Simulation summary

| Crystal | System | Method | Remark | Molecular adsorption energy (negative if bound) [eV] |
|---|---|---|---|---|
| methylated amorphous SiO2 (a model of SiOCH), with 2.8 Si-CH3 and 1.4 OH per nm² | hydridodimethylaluminium adsorbed, 1.45 nm² cell | ωB97M-V//r2SCAN+rVV10 | not checked against measurements; one patch of a glass that a learned potential made; the slab may have a lower form | -1.11 |